With r²SCAN, we obtain for La3PtSn3 (C2/m) a resistivity–mean free path product along the worst axis of 68.4 ×10⁻¹⁶ Ω m² and a spin polarization of the current of 3 %.